Calculated properties

Formula, Space group, System, Theory, Remark, Result
Zr2OsAl3, P63/mmc, -, r2SCAN, the magnetic order is undecided, highest magnetic moment on any atom 0.16 μB; volume magnetization μ_0M 0.05 T; abs((N_↑ − N_↓)/(N_↑ + N_↓)) at E_F 25 %; energy gain of the FM state over the most stable alternative spin configuration 2 meV per magnetic atom
W25CuSi49, I4mm, -, r2SCAN, -, net magnetic moment μ 0.00 Bohr magnetons per atom
Sc5NSe5, C2/m, -, PBEsol, -, volume per atom 19.6 Å³ per atom
TiV2C2(0001) slab, R-3m, -, r2SCAN, -, E_surf 2.70 J/m²
Co2ZnGa, I4/mmm, -, r2SCAN, -, density 8.92 g/cm3; ΔE vs. competing phases 50 meV atom⁻¹; atomisation energy per atom 3.49 eV/atom; density of states at the Fermi level 0.54 per eV per atom
Hf3Ru4Bi, Im-3m, -, r2SCAN+rVV10, -, bulk modulus B 197 GPa
LaY3Hf2Ta2N10, Pm, (010) surface, r2SCAN, -, E_surf 1.31 J/m²
Ga5O6, C2/m, -, "a learned potential, on a structure that the potential relaxed and DFT didn't", -, "equilibrium volume V_0 from ML force field relaxation only (no DFT relaxation) 12.24 Å³ per atom; MLFF formation energy E_form of the MLFF-optimised structure without DFT re-optimisation -1.949 eV/atom; ML-potential decomposition energy (negative if stable, structure relaxed by the potential and not by DFT) 126 meV atom⁻¹"